Computed values

Within DD-PBE0 on HSE06 geometries, interstitial O next to interstitial O in alpha-quartz SiO2 (space group P3221) (charge -1, spin 1/2, about C1 symmetry, nucleus: Si with 5 O at 1.63 to 1.97 Å, 2.72 Å from the atom with the most spin) (remark: the isotropic part lacks core polarization) is found to have an isotropic ²⁹Si hyperfine coupling a of 6.28 MHz and an axial ²⁹Si hyperfine coupling b (A∥ = a + 2b) of -0.84 MHz.

A vacancy–silicon defect pair (V(C)–Si(C)) in 4H-silicon carbide (space group P63mc, No. 186) (4H polytype, charge -1, spin 1/2, on the quasi-cubic site of C and the quasi-cubic site of C, about C1 symmetry, nucleus: Si with 4 C at 1.87 to 1.89 Å, 3.17 Å from the atom with the most spin) was studied in r²SCAN on HSE06 geometries (remark: the isotropic part lacks core polarization), where its isotropic ²⁹Si hyperfine coupling a equals -18.1 MHz and its axial ²⁹Si hyperfine coupling b (A∥ = a + 2b) equals -0.41 MHz.

A substitutional platinum atom in silicon (Si) (charge +1, spin 1/2, about C3v symmetry, nucleus: Si with 3 Si at 2.35 to 2.36 Å and 1 Pt at 2.37 Å, with the most spin) was studied in r²SCAN on HSE06 geometries (remark: the isotropic part lacks core polarization), where its isotropic ²⁹Si hyperfine coupling a equals -80.9 MHz and its axial ²⁹Si hyperfine coupling b (A∥ = a + 2b) equals -26.8 MHz.

Within HSE06, C on N's site next to C on Si's site in beta-Si3N4 (space group P63/m) (charge 0, spin 1/2, on the N site with 3 Si at a mean 1.73 Å, about Cs symmetry, nucleus: Si with 3 N at 1.73 to 1.75 Å and 1 C at 1.86 Å, 1.86 Å from the atom with the most spin) (remark: the isotropic part lacks core polarization) is found to have an isotropic ²⁹Si hyperfine coupling a of 43.3 MHz and an axial ²⁹Si hyperfine coupling b (A∥ = a + 2b) of -1.51 MHz.

Within HSE06, a boron-for-silicon substitution in disilicon dinitride oxide (Si2N2O) (space group Cmc21, No. 36) (charge +1, spin 1, about C1 symmetry, nucleus: Si with 1 O at 1.61 Å and 3 N at 1.69 to 1.80 Å, 4.28 Å from the atom with the most spin) (remark: the isotropic part lacks core polarization) is found to have an isotropic ²⁹Si hyperfine coupling a of 12.2 MHz and an axial ²⁹Si hyperfine coupling b (A∥ = a + 2b) of -0.10 MHz.

Within PBEsol on HSE06 geometries, a hydrogen–silicon defect pair (H(i)–Si(Al)) in alpha-aluminum oxide (space group R-3c, No. 167) (charge +1, spin 1/2, about C1 symmetry, nucleus: Si with 6 O at 1.76 to 1.88 Å, part of the defect, 3.61 Å from the atom with the most spin) (remark: this charge is never the stable one; the isotropic part lacks core polarization) is found to have an isotropic ²⁹Si hyperfine coupling a of -13.6 MHz and an axial ²⁹Si hyperfine coupling b (A∥ = a + 2b) of -0.79 MHz.

Within PBEsol on HSE06 geometries, a hydrogen–boron defect pair (H(i)–B(Ge)) in zinc-blende SiGe (an ordered alloy, charge -1, spin 1/2, about C3v symmetry, nucleus: Si with 4 Ge at 2.39 to 2.41 Å, 3.71 Å from the atom with the most spin, mean of 3 alike) (remark: this charge is never the stable one; probably depends on the cell's size; the isotropic part lacks core polarization) is found to have an isotropic ²⁹Si hyperfine coupling a of -24.4 MHz and an axial ²⁹Si hyperfine coupling b (A∥ = a + 2b) of -0.87 MHz.